Computed values

[HSE06] Ba3Nb2TiO9 (P-3m1), neutral Ba vacancy (site 1 of 2), 30-atom cell: near-Fermi-level density of states (DOS, window half-width ≈ 0.4 eV) = 0.161 states/eV per atom
[PET-OMat-S (machine-learned potential)] tetragonal Cu2InGaS4 (I-42m, #121): bulk modulus B = 70 GPa
[HSE06] triclinic RbSb2Se4 (P-1, #2): cell volume per atom = 32.6 Å3/atom
[PBEsol+DMFT] cubic Cu6InO8 (Fm-3m, #225), substitutional C impurity at the O site (C(O)), with 12.5% carbon: largest paramagnetic-state d-shell local moment at long times = 0.774 μB, max. d-shell μ_inst = 0.929 μB
[rVV10] trigonal TiSnPtSe6 (P312, #149), two-dimensional structure, layer count 1 (remark: doubtful: the gap is so narrow that the bands may be inverted): CBM effective mass = 0.59 m₀
[HSE06] Tl2ZrBr6, (001) slab, ~12 Å thick, indexed on the ordered crystal's axes, outermost Br replaced by Cl: calculated minimum vertical band gap = 3.647 eV
[PBEsol] monoclinic Pt5Te (C2/m, #12): near-Fermi-level density of states (DOS, window half-width ≈ 0.4 eV) = 0.877 states/eV per atom, arithmetic mean of the Voigt and Reuss shear moduli = 37.90 GPa, E_Hill = 107.7 GPa, Γ-point frequency of the computational cell's topmost phonon branch = 161.6 1/cm, Poisson's ratio from the Hill-averaged bulk and shear moduli = 0.421, isotropic aggregate VP = 3.842 km/s
[PBEsol] rhombohedral InAl3BAs5 (11-20) (R3m, #160), film thickness 5.9 Å (remark: doubtful: the gap is so narrow that the bands may be crossed or inverted): calculated minimum vertical band gap = 0.062 eV
[rev-vdW-DF2] monoclinic NbW3S7Se (Cm, #8), two-dimensional structure, layer count 1: calculated band gap = 0.00 eV
[r2SCAN] orthorhombic ZrRhPdNi (Pmmm, #47), substitutional Fe impurity at the Rh site (Fe(Rh)), 1 of 8 replaced: near-Fermi-level density of states (DOS, window half-width ≈ 0.4 eV) = 0.537 states/eV per atom, spin polarisation near the Fermi level = -34.56 %, largest atomic spin magnetic moment = 2.870 μB
[PBEsol] orthorhombic Ca6Cu2PdAu3 (Cmmm, #65): E_form = -0.48 eV atom⁻¹
[HSE06] CsLi2Br3 (P-4m2), I substituting for Br (4-fold site), 1 in 24: unit cell dimension a = 4.273 Å, unit-cell parameter c = 10.08 Å, ⟨dNN⟩ (dopant site, 4-fold coordination) = 2.730 Å, ΔV_atom/V_atom = 1.072 %